First-principles data

[r2SCAN] CaCdGe₂As₄ (P1): theoretical density = 4.911 g/cm^3, average nearest-neighbor distance = 2.494 Å, cell parameter a = 6.463 Å, lattice parameter b = 6.475 Å, length of lattice vector c = 15.19 Å, average nearest-neighbor distance at the 4-coordinate Ca site = 2.948 Å
[SG4] Mg₃Pt₄Al (I4/mmm): E_f = -0.87 eV/atom
[r2SCAN] CaYZn₂Ga₂ (P-3m1): theoretical density = 5.295 g/cm^3, average nearest-neighbor distance = 2.744 Å, cell parameter a = 4.400 Å, length of lattice vector c = 7.467 Å, average nearest-neighbor distance at the 14-coordinate Ca site = 3.327 Å
[PET-OMat-S (machine-learned potential)] MnCr₂TiSe₆ (R3): Voigt–Reuss–Hill shear modulus = 31.58 GPa, Young's modulus (Voigt–Reuss–Hill average) = 80.88 GPa, elastic stiffness constant C11 = 96.81 GPa, elastic stiffness constant C12 = 42.16 GPa, elastic stiffness constant C13 = 43.37 GPa, elastic stiffness constant C33 = 102.0 GPa